Relaxed structures from a DFT study of these cases:
- an O vacancy with added 2 H near the interface of amorphous HfO2 on monolayer WS2
- an O vacancy near the interface of amorphous HfO2 on monolayer WS2

They can include metastable forms and reference structures, such as a clean host or a free molecule. Learned potentials proposed many of the starting structures, and made any amorphous part.

A periodic cell (H10Hf46O95S32W16, charge +1, net moment 1 μB), relaxed in r2SCAN+rVV10:
199
Lattice="12.6808 0 0 0 10.9819 0 0 0 19.6542" pbc="T T T"
S 7.654 1.575 1.399
S 1.359 7.029 1.449
S 7.679 7.038 1.443
S 10.86 7.008 1.419
S 12.483 9.799 1.415
S 10.859 1.541 1.505
S 1.359 1.561 1.472
S 4.51 1.565 1.479
S 2.928 4.301 1.503
S 6.098 4.292 1.472
S 9.286 4.265 1.478
S 12.446 4.272 1.47
S 4.506 7.057 1.49
S 2.958 9.804 1.453
S 6.109 9.813 1.476
S 9.3 9.82 1.45
W 2.922 0.644 3.039
W 12.48 0.605 3.025
W 6.134 0.661 3.03
W 9.17 0.684 3.014
W 4.519 3.396 3.046
W 7.681 3.364 3.027
W 2.936 6.133 3.048
W 6.106 6.132 3.028
W 9.265 6.12 3.002
W 12.441 6.119 3.009
W 10.918 8.846 2.965
W 1.359 8.867 2.993
W 4.534 8.887 3.031
W 7.692 8.872 3
W 1.345 3.383 3.056
W 10.862 3.382 3.057
S 10.843 7.035 4.54
S 9.31 9.767 4.506
S 12.472 9.753 4.545
S 10.82 1.51 4.592
S 1.329 1.555 4.605
S 4.536 1.564 4.582
S 7.662 1.578 4.649
S 2.939 4.308 4.631
S 6.114 4.309 4.598
S 9.264 4.304 4.599
S 12.441 4.314 4.608
S 1.343 7.048 4.582
S 4.534 7.057 4.598
S 7.699 7.056 4.573
S 2.933 9.765 4.571
S 6.129 9.793 4.596
H 2.842 0.254 6.384
H 3.091 0.973 6.364
H 11.377 7.925 6.585
H 8.888 9.989 6.683
H 8.886 3.413 7.157
O 12.092 7.827 7.23
O 11.834 10.7 7.213
Hf 10.568 1.148 7.436
O 11.919 2.525 7.396
H 6.199 5.424 7.407
O 9.063 10.63 7.384
O 6.675 6.258 7.562
O 3.426 6.556 7.66
O 8.825 2.828 7.934
O 5.22 3.895 7.882
O 1.254 4.836 8.018
O 4.238 9.827 7.958
O 1.872 9.898 8.04
O 2.601 2.67 8.216
Hf 3.425 4.669 8.234
O 5.092 1.135 8.324
O 11.064 4.874 8.445
Hf 12.517 6.157 8.371
Hf 3.034 0.624 8.493
Hf 12.63 9.495 8.514
Hf 3.162 8.231 8.634
O 7.485 8.899 8.581
Hf 6.545 2.62 8.683
Hf 0.579 2.968 8.737
Hf 5.96 10.225 8.86
O 1.136 7.674 9.029
O 7.459 0.67 9.256
Hf 7.125 6.938 9.299
O 10.426 0.655 9.383
O 0.957 1.067 9.351
Hf 9.084 9.96 9.425
O 9.087 6.337 9.459
O 10.706 8.762 9.479
O 7.406 4.402 9.626
O 5.176 7.901 9.562
Hf 9.543 4.314 9.68
O 3.62 5.131 10.194
O 3.173 0.209 10.417
O 11.283 3.105 10.437
O 12.226 6.377 10.398
O 0.428 9.704 10.515
O 5.94 2.499 10.57
O 1.043 3.698 10.58
O 2.958 8.152 10.735
O 5.788 10.496 10.801
O 8.438 8.453 10.9
O 8.639 2.648 10.957
Hf 10.165 7.245 10.995
O 6.395 6.162 11.152
Hf 0.825 7.858 11.223
Hf 1.175 0.498 11.307
Hf 10.338 1.521 11.271
Hf 4.5 6.851 11.289
O 8.888 10.886 11.306
Hf 7.114 1.016 11.436
O 10.27 5.209 11.425
Hf 6.766 4.123 11.643
Hf 2.779 3.967 11.763
Hf 12.233 4.605 11.753
Hf 4.056 10.15 11.947
O 1.473 5.536 12.082
O 11.617 8.121 12.14
O 12.056 0.78 12.236
O 2.024 2.116 12.362
O 4.851 4.156 12.424
O 5.148 8.48 12.466
O 2.11 10.219 12.569
Hf 8.252 9.239 12.797
O 6.913 2.383 13.038
O 9.281 7.33 13.032
O 4.596 0.595 13.075
O 8.174 4.652 13.058
O 1.476 7.89 13.094
O 3.715 6.469 13.167
O 7.138 10.828 13.194
O 9.807 1.684 13.259
O 12.373 3.52 13.421
O 9.956 9.785 13.526
O 12.18 6.103 13.742
O 2.713 4.07 13.813
Hf 1.749 6.099 14.117
Hf 11.044 7.914 14.12
Hf 11.138 0.353 14.174
O 6.016 5.905 14.25
Hf 1.351 2.509 14.303
Hf 8.555 2.996 14.313
Hf 8.053 6.254 14.441
Hf 4.997 7.681 14.365
O 7.163 8.273 14.394
Hf 5.935 0.87 14.506
Hf 1.594 9.433 14.464
O 12.237 9.585 14.542
Hf 4.634 4.455 14.553
O 1.752 0.493 14.794
O 3.551 9.048 14.881
O 4.767 2.46 15.178
O 10.001 6.154 15.194
Hf 11.562 4.763 15.288
O 12.44 1.699 15.409
O 0.931 4.551 15.45
O 10.209 3.23 15.479
O 7.822 4.499 15.544
O 3.451 5.881 15.538
O 1.292 7.54 15.467
O 7.539 1.777 15.57
O 5.702 10.286 15.702
O 10.167 0.513 15.845
O 9.951 8.68 15.904
O 2.252 2.564 16.212
O 5.25 7.783 16.386
O 11.976 6.49 16.545
O 7.852 6.907 16.498
O 5.282 4.474 16.639
Hf 7.071 8.862 16.63
O 1.636 9.631 16.735
Hf 1.28 0.67 16.835
Hf 3.904 9.476 16.901
Hf 11.216 2.047 17.105
Hf 4.234 2.42 17.165
Hf 10.155 7.095 17.176
O 8.071 10.505 17.152
O 11.802 4.038 17.253
O 3.345 0.495 17.378
Hf 1.211 3.962 17.41
Hf 7.209 5.046 17.369
Hf 0.808 7.707 17.365
Hf 10.234 10.156 17.411
O 12.052 0.085 17.463
Hf 3.804 5.97 17.528
Hf 7.744 1.526 17.562
O 1.63 5.902 17.94
O 3.073 7.886 17.858
O 5.804 1.541 17.956
O 11.581 8.451 17.997
O 0.527 2.172 18.091
O 3.256 3.975 18.102
O 9.735 1.223 18.234
O 7.847 3.412 18.156
O 5.66 9.384 18.175
O 9.147 5.64 18.263
O 8.913 8.497 18.273
O 5.686 6.074 18.534
H 5.853 10.217 18.631
H 9.519 4.886 18.738
H 5.854 6.821 19.123
H 8.78 8.376 19.22

A periodic cell (H10Hf46O95S32W16, charge +2), relaxed in r2SCAN+rVV10:
199
Lattice="12.6808 0 0 0 10.9819 0 0 0 19.6542" pbc="T T T"
S 1.42 1.331 1.537
S 4.554 1.336 1.542
S 7.713 1.329 1.484
S 10.934 1.33 1.505
S 6.129 4.071 1.517
S 9.331 4.055 1.487
S 12.525 4.059 1.507
S 1.422 6.815 1.513
S 7.717 6.813 1.484
S 10.924 6.799 1.461
S 3.004 9.58 1.527
S 6.138 9.572 1.532
S 9.332 9.576 1.483
S 12.534 9.577 1.473
S 2.985 4.069 1.565
S 4.545 6.831 1.556
W 9.314 0.418 3.033
W 9.318 5.901 3.027
W 7.738 8.642 3.049
W 10.937 8.642 3.01
W 2.985 0.412 3.114
W 6.152 0.416 3.088
W 12.51 0.401 3.076
W 1.402 3.153 3.116
W 4.572 3.159 3.116
W 7.737 3.16 3.051
W 10.919 3.167 3.064
W 2.984 5.904 3.113
W 6.154 5.904 3.081
W 12.505 5.898 3.054
W 1.411 8.646 3.067
W 4.572 8.655 3.107
S 7.749 1.337 4.623
S 10.88 1.319 4.598
S 6.18 4.078 4.648
S 9.323 4.085 4.611
S 12.484 4.09 4.644
S 1.386 6.821 4.647
S 7.757 6.822 4.614
S 10.893 6.815 4.572
S 9.349 9.541 4.557
S 12.499 9.541 4.597
S 1.385 1.314 4.675
S 4.577 1.323 4.676
S 2.988 4.08 4.691
S 4.584 6.818 4.667
S 2.977 9.551 4.664
S 6.181 9.561 4.655
H 11.326 7.754 6.663
H 8.737 9.922 6.705
H 8.865 3.431 7.1
O 12.095 7.726 7.247
O 11.77 10.66 7.178
O 11.777 2.504 7.281
O 8.97 10.621 7.323
Hf 10.478 1.088 7.389
H 6.129 5.466 7.415
H 2.678 2.45 7.471
O 6.631 6.291 7.538
O 3.392 6.509 7.716
O 8.779 2.846 7.874
O 5.213 3.922 7.889
O 4.211 9.879 7.874
O 1.841 9.981 7.989
O 1.275 4.632 8.077
O 5.096 1.171 8.273
Hf 3.411 4.617 8.348
Hf 3.019 0.693 8.415
Hf 12.669 6.141 8.422
Hf 12.626 9.467 8.448
O 11.22 4.821 8.515
O 7.466 8.924 8.538
Hf 6.577 2.65 8.628
Hf 3.203 8.258 8.621
Hf 0.113 3.067 8.85
Hf 5.926 10.245 8.822
O 1.196 7.706 9.02
O 7.443 0.694 9.226
O 10.384 0.67 9.338
O 1.017 1.323 9.282
Hf 7.13 6.967 9.267
O 9.116 6.369 9.385
O 10.676 8.808 9.434
Hf 9.042 9.981 9.403
O 5.18 7.996 9.524
O 7.412 4.454 9.589
Hf 9.532 4.349 9.676
O 3.356 2.911 9.867
H 4.274 2.634 10.098
O 3.54 5.451 10.217
O 3.115 0.181 10.322
O 11.235 3.071 10.348
O 12.219 6.499 10.379
O 0.405 9.793 10.415
O 5.939 2.548 10.515
O 0.906 3.865 10.599
O 2.983 8.29 10.739
O 5.744 10.563 10.755
O 8.628 2.7 10.918
Hf 10.174 7.311 10.946
O 8.425 8.487 10.866
O 6.404 6.231 11.111
Hf 1.17 0.594 11.235
Hf 0.84 7.973 11.221
Hf 10.292 1.515 11.256
Hf 4.505 6.932 11.3
O 8.855 10.92 11.28
Hf 7.073 1.049 11.41
O 10.269 5.255 11.376
Hf 2.745 4.009 11.623
Hf 6.758 4.185 11.613
Hf 12.235 4.759 11.841
Hf 4.007 10.191 11.888
O 1.464 5.663 12.067
O 11.609 8.207 12.11
O 12.023 0.806 12.173
O 1.933 2.17 12.329
O 4.848 4.261 12.35
O 5.171 8.59 12.464
O 2.057 10.297 12.524
Hf 8.243 9.285 12.777
O 4.582 0.66 12.999
O 6.891 2.439 12.991
O 8.162 4.708 13.025
O 9.28 7.382 12.999
O 1.463 7.969 13.088
O 9.788 1.731 13.231
O 3.728 6.58 13.187
O 7.124 10.877 13.162
O 12.331 3.562 13.424
O 9.943 9.846 13.505
O 2.715 4.119 13.735
O 12.148 6.143 13.683
Hf 11.145 0.419 14.149
Hf 1.773 6.162 14.089
Hf 11.032 7.981 14.091
O 6.006 5.984 14.233
Hf 1.353 2.582 14.27
Hf 8.538 3.047 14.28
Hf 8.046 6.306 14.417
Hf 5.021 7.788 14.352
O 7.183 8.334 14.388
Hf 1.585 9.51 14.446
Hf 5.895 0.916 14.456
Hf 4.615 4.52 14.495
O 12.225 9.652 14.525
O 1.762 0.561 14.776
O 3.532 9.102 14.871
O 4.759 2.524 15.134
O 9.992 6.201 15.166
Hf 11.549 4.804 15.267
O 12.441 1.751 15.392
O 0.924 4.608 15.409
O 1.273 7.598 15.439
O 7.515 1.82 15.515
O 10.19 3.274 15.461
O 7.812 4.548 15.514
O 3.42 5.889 15.532
O 5.692 10.316 15.647
O 10.165 0.567 15.819
O 9.949 8.729 15.875
O 2.261 2.631 16.19
O 5.24 7.834 16.388
O 11.963 6.54 16.513
O 7.845 6.954 16.481
O 5.278 4.52 16.615
Hf 7.064 8.916 16.618
O 1.625 9.691 16.719
Hf 1.284 0.735 16.815
Hf 3.887 9.531 16.887
Hf 11.214 2.095 17.084
Hf 4.238 2.493 17.128
Hf 10.14 7.137 17.145
O 8.07 10.559 17.122
O 11.8 4.087 17.226
Hf 7.199 5.09 17.341
Hf 0.795 7.758 17.332
O 3.346 0.556 17.355
Hf 1.213 4.02 17.376
Hf 10.235 10.204 17.374
O 12.047 0.141 17.452
Hf 7.745 1.581 17.496
Hf 3.799 6.021 17.505
O 3.063 7.939 17.849
O 5.809 1.586 17.923
O 1.616 5.958 17.92
O 11.56 8.494 17.981
O 0.533 2.233 18.077
O 7.836 3.457 18.139
O 3.254 4.034 18.096
O 9.725 1.277 18.216
O 8.888 8.545 18.242
O 5.647 9.502 18.154
O 9.146 5.685 18.256
O 5.686 6.108 18.531
H 5.825 10.385 18.516
H 9.523 4.904 18.679
H 5.862 6.877 19.087
H 8.765 8.412 19.188

A periodic cell (H10Hf46O95S32W16, charge +2), relaxed in r2SCAN+rVV10:
199
Lattice="12.6808 0 0 0 10.9819 0 0 0 19.6542" pbc="T T T"
S 1.457 1.416 1.547
S 4.608 1.419 1.546
S 7.773 1.413 1.512
S 10.976 1.417 1.539
S 9.387 4.139 1.519
S 12.564 4.144 1.529
S 6.19 4.153 1.525
S 1.464 6.901 1.522
S 7.776 6.901 1.505
S 10.969 6.886 1.487
S 3.049 9.664 1.532
S 6.195 9.662 1.544
S 9.381 9.669 1.51
S 12.573 9.662 1.495
S 3.034 4.156 1.567
S 4.596 6.924 1.561
W 10.982 8.727 3.039
W 3.034 0.499 3.113
W 6.201 0.503 3.103
W 9.366 0.506 3.075
W 12.553 0.485 3.099
W 1.452 3.241 3.123
W 4.625 3.245 3.115
W 7.787 3.244 3.075
W 10.97 3.249 3.099
W 3.033 5.992 3.116
W 6.202 5.989 3.084
W 9.37 5.986 3.058
W 12.554 5.986 3.075
W 1.46 8.732 3.078
W 4.622 8.746 3.113
W 7.784 8.731 3.072
S 9.369 4.169 4.641
S 7.795 6.904 4.636
S 10.947 6.904 4.602
S 9.392 9.623 4.587
S 12.551 9.618 4.623
S 1.438 1.398 4.673
S 4.621 1.413 4.68
S 7.788 1.423 4.652
S 10.939 1.404 4.654
S 3.049 4.165 4.691
S 6.223 4.169 4.653
S 12.543 4.179 4.665
S 1.443 6.909 4.657
S 4.635 6.907 4.664
S 3.027 9.642 4.669
S 6.222 9.65 4.669
H 9.017 10.122 6.663
H 11.369 7.311 6.898
H 9.055 3.376 7.13
H 2.433 2.004 7.341
O 11.913 10.643 7.303
O 12.133 2.549 7.42
O 12.188 7.433 7.4
O 9.156 10.774 7.362
O 3.454 6.786 7.475
Hf 10.736 1.177 7.552
H 6.358 5.311 7.604
O 5.282 3.687 7.719
O 1.749 4.694 7.741
O 4.257 9.754 7.848
O 8.994 2.817 7.925
O 6.001 6.139 7.957
O 1.861 9.733 8.011
Hf 3.806 4.985 8.169
O 5.047 1.064 8.341
Hf 3.044 0.402 8.367
Hf 1.026 2.891 8.467
O 11.131 4.934 8.458
O 7.496 8.946 8.472
Hf 12.587 9.238 8.451
Hf 0.182 5.832 8.618
Hf 6.602 2.552 8.654
Hf 3.212 8.216 8.729
Hf 5.917 10.177 8.895
O 7.446 0.648 9.219
O 1.271 7.515 9.153
O 1.151 1.114 9.297
O 10.448 0.699 9.443
O 9.036 6.383 9.37
Hf 7.124 7.056 9.354
O 10.656 8.809 9.4
Hf 9.049 10.041 9.391
O 7.429 4.361 9.54
O 3.193 3.116 9.578
Hf 9.585 4.363 9.623
H 4.006 2.579 9.651
O 5.236 8.112 9.655
O 0.794 4.173 10.079
O 3.613 5.624 10.068
O 3.17 0.07 10.31
O 0.405 9.699 10.384
O 5.886 2.53 10.51
O 12.163 6.497 10.462
O 11.143 3.182 10.596
O 8.378 8.502 10.83
O 5.778 10.569 10.83
Hf 10.155 7.328 10.936
O 3.018 8.237 10.896
O 8.541 2.645 10.971
O 6.491 6.243 11.136
Hf 1.135 0.487 11.24
Hf 10.286 1.554 11.324
Hf 0.827 7.914 11.253
O 8.832 10.91 11.297
O 10.193 5.319 11.383
Hf 4.559 6.878 11.419
Hf 7.075 1.073 11.452
Hf 2.761 4.069 11.488
Hf 6.777 4.168 11.554
Hf 12.136 4.681 11.707
Hf 4.029 10.112 11.897
O 1.46 5.563 12.004
O 1.786 2.305 12.083
O 11.564 8.244 12.116
O 12.022 0.759 12.211
O 4.777 4.45 12.179
O 5.264 8.562 12.496
O 2.05 10.256 12.524
Hf 8.203 9.293 12.769
O 6.781 2.476 13.011
O 8.131 4.689 13.025
O 9.228 7.391 12.982
O 4.504 0.581 13.075
O 1.416 7.921 13.116
O 7.128 10.913 13.21
O 9.758 1.703 13.287
O 3.699 6.619 13.268
O 12.283 3.572 13.379
O 9.901 9.832 13.525
O 2.737 4.059 13.642
O 12.125 6.143 13.657
Hf 1.737 6.113 14.072
Hf 10.996 7.958 14.08
Hf 11.123 0.374 14.171
Hf 1.302 2.596 14.181
O 5.973 5.992 14.215
Hf 8.491 3.036 14.289
Hf 8.019 6.296 14.408
Hf 5.041 7.828 14.399
O 7.183 8.335 14.43
Hf 1.563 9.477 14.446
Hf 5.849 0.888 14.48
Hf 4.59 4.524 14.49
O 12.2 9.604 14.557
O 1.687 0.564 14.696
O 3.519 9.111 14.87
O 4.747 2.533 15.121
O 9.958 6.196 15.149
Hf 11.515 4.795 15.215
O 0.894 4.567 15.339
O 12.406 1.777 15.364
O 1.329 7.553 15.448
O 7.483 1.804 15.527
O 10.142 3.284 15.463
O 7.771 4.542 15.512
O 3.34 5.76 15.554
O 5.678 10.258 15.654
O 10.138 0.56 15.835
O 9.904 8.727 15.898
O 2.238 2.623 16.12
O 11.947 6.558 16.45
O 5.207 7.791 16.424
O 7.823 6.937 16.495
O 5.257 4.522 16.604
Hf 7.061 8.899 16.654
O 1.605 9.691 16.687
Hf 1.256 0.744 16.755
Hf 3.858 9.519 16.895
Hf 11.189 2.102 17.068
Hf 4.209 2.487 17.105
Hf 10.128 7.129 17.137
O 11.789 4.097 17.185
O 8.05 10.545 17.162
O 3.319 0.553 17.31
Hf 1.196 4.007 17.323
Hf 7.178 5.081 17.348
Hf 0.781 7.742 17.315
O 12.037 0.141 17.423
Hf 10.223 10.197 17.391
Hf 7.727 1.574 17.503
Hf 3.771 6 17.505
O 3.025 7.926 17.849
O 5.78 1.58 17.898
O 1.583 5.936 17.907
O 0.522 2.233 18.037
O 11.55 8.478 17.978
O 7.818 3.448 18.148
O 3.221 4.007 18.083
O 9.718 1.279 18.221
O 5.615 9.49 18.169
O 9.134 5.675 18.254
O 8.882 8.527 18.269
O 5.652 6.059 18.549
H 5.796 10.372 18.531
H 9.512 4.896 18.68
H 5.817 6.802 19.143
H 8.758 8.346 19.207

A periodic cell (H10Hf46O95S32W16), relaxed in r2SCAN+rVV10:
199
Lattice="12.6808 0 0 0 10.9819 0 0 0 19.6542" pbc="T T T"
S 7.628 1.284 1.355
S 9.26 3.995 1.544
S 1.347 6.745 1.544
S 10.856 6.745 1.496
S 7.67 6.789 1.509
S 12.477 9.509 1.523
S 10.831 1.241 1.606
S 1.339 1.271 1.566
S 4.5 1.266 1.58
S 2.912 4.003 1.586
S 6.088 4.008 1.55
S 12.437 3.991 1.556
S 4.484 6.78 1.569
S 2.937 9.515 1.551
S 6.082 9.546 1.569
S 9.287 9.568 1.561
W 2.9 0.342 3.138
W 12.471 0.313 3.125
W 6.188 0.429 3.119
W 9.063 0.477 3.103
W 7.668 2.987 3.09
W 4.507 3.104 3.131
W 10.845 3.105 3.127
W 2.925 5.841 3.132
W 12.426 5.838 3.098
W 6.108 5.873 3.093
W 9.247 5.873 3.07
W 1.357 8.578 3.101
W 4.498 8.604 3.128
W 7.673 8.605 3.086
W 10.911 8.563 3.067
W 1.33 3.094 3.152
S 7.688 6.79 4.646
S 10.825 6.755 4.64
S 9.281 9.53 4.583
S 12.458 9.458 4.648
S 10.787 1.246 4.68
S 1.327 1.254 4.714
S 4.518 1.266 4.686
S 2.94 4.019 4.711
S 6.125 4.025 4.65
S 9.23 4.03 4.656
S 12.416 4.033 4.685
S 1.333 6.751 4.676
S 4.531 6.761 4.676
S 2.922 9.487 4.692
S 6.112 9.533 4.68
S 7.639 1.326 4.847
H 9.127 10.064 6.615
H 0.083 0.194 6.778
H 11.323 7.472 6.835
H 8.976 3.502 7.109
H 2.292 2.059 7.346
O 12.017 10.81 7.279
O 12.066 2.514 7.429
H 6.256 5.498 7.376
O 12.108 7.552 7.4
O 9.341 10.646 7.366
Hf 10.516 1.381 7.481
O 6.634 6.362 7.602
O 1.541 4.723 7.656
O 3.555 6.694 7.662
O 5.263 3.93 7.811
O 8.965 2.907 7.886
O 4.247 9.888 7.891
O 1.857 9.885 8.028
O 5.081 1.182 8.31
Hf 3.555 4.808 8.271
Hf 3.079 0.59 8.445
O 11.049 4.965 8.401
O 7.536 9.027 8.507
Hf 12.64 9.275 8.509
Hf 0.922 2.942 8.57
Hf 0.074 5.888 8.562
Hf 6.544 2.658 8.657
Hf 3.228 8.294 8.678
Hf 5.962 10.271 8.852
O 1.249 7.597 9.07
O 7.482 0.735 9.176
O 1.08 1.135 9.347
Hf 7.183 7.092 9.281
O 10.416 0.813 9.377
O 9.111 6.466 9.439
O 10.724 8.923 9.445
Hf 9.086 10.095 9.401
O 2.948 3.166 9.527
O 7.458 4.438 9.563
O 5.261 8.129 9.594
Hf 9.584 4.443 9.666
O 0.635 4.339 10.017
O 3.656 5.563 10.164
O 3.182 0.188 10.369
O 12.156 6.584 10.441
O 0.456 9.71 10.425
O 5.941 2.581 10.534
O 11.15 3.24 10.605
O 3.029 8.29 10.799
O 5.808 10.619 10.79
O 8.442 8.58 10.866
O 8.57 2.709 10.993
Hf 10.193 7.395 10.984
O 6.485 6.266 11.1
Hf 0.869 7.917 11.247
O 8.865 0.003 11.299
Hf 1.169 0.527 11.268
Hf 10.31 1.607 11.317
Hf 4.594 6.981 11.334
Hf 2.891 4.035 11.45
O 10.229 5.38 11.424
Hf 7.106 1.126 11.451
Hf 6.822 4.212 11.581
Hf 12.169 4.744 11.726
Hf 4.078 10.213 11.923
O 1.504 5.535 11.993
O 1.788 2.334 12.1
O 12.034 0.785 12.194
O 11.633 8.286 12.155
O 4.849 4.328 12.259
O 5.262 8.622 12.493
O 2.113 10.284 12.54
Hf 8.247 9.335 12.79
O 6.86 2.49 13.046
O 8.184 4.721 13.046
O 9.278 7.434 13.009
O 4.58 0.673 13.071
O 1.499 7.942 13.09
O 3.751 6.618 13.177
O 7.152 10.937 13.206
O 9.807 1.752 13.29
O 12.31 3.609 13.392
O 9.949 9.874 13.526
O 12.174 6.178 13.65
O 2.777 4.081 13.669
Hf 1.801 6.129 14.043
Hf 11.047 7.989 14.112
Hf 11.171 0.416 14.165
Hf 1.336 2.643 14.183
O 6.022 5.997 14.192
Hf 8.533 3.062 14.329
Hf 8.059 6.329 14.419
Hf 5.05 7.803 14.374
O 7.195 8.357 14.415
Hf 1.612 9.503 14.441
Hf 5.927 0.937 14.512
Hf 4.639 4.523 14.473
O 12.25 9.642 14.559
O 1.719 0.6 14.688
O 3.575 9.151 14.855
O 4.785 2.551 15.135
Hf 11.562 4.832 15.215
O 9.997 6.213 15.155
O 0.945 4.617 15.346
O 12.443 1.817 15.365
O 1.37 7.584 15.421
O 10.194 3.318 15.476
O 7.807 4.579 15.524
O 3.435 5.866 15.502
O 7.532 1.838 15.588
O 5.716 10.326 15.691
O 10.184 0.588 15.821
O 9.94 8.748 15.887
O 2.266 2.659 16.126
O 11.982 6.62 16.416
O 5.25 7.83 16.391
O 7.867 6.971 16.495
O 5.293 4.558 16.592
Hf 1.288 0.78 16.748
Hf 7.095 8.925 16.662
O 1.648 9.727 16.665
Hf 3.913 9.57 16.883
Hf 11.224 2.141 17.071
Hf 4.236 2.534 17.116
O 8.09 10.577 17.136
O 11.83 4.148 17.183
Hf 10.167 7.163 17.154
O 3.348 0.588 17.301
Hf 1.232 4.047 17.33
Hf 0.827 7.789 17.294
O 12.079 0.172 17.408
Hf 7.219 5.113 17.364
Hf 10.258 10.237 17.382
Hf 3.818 6.053 17.486
Hf 7.735 1.584 17.603
O 3.067 7.972 17.816
O 5.78 1.643 17.92
O 1.624 5.987 17.867
O 0.548 2.269 18.027
O 11.592 8.515 17.959
O 7.868 3.476 18.132
O 3.252 4.071 18.065
O 9.764 1.297 18.206
O 9.169 5.702 18.248
O 5.659 9.455 18.172
O 8.93 8.57 18.261
O 5.687 6.094 18.527
H 5.849 10.23 18.718
H 9.528 4.976 18.775
H 8.851 8.536 19.226
H 5.838 6.706 19.258
